[DFT (r2SCAN)] SrNi₅As₃ (space group Cmcm): volume per atom = 15 Å³/atom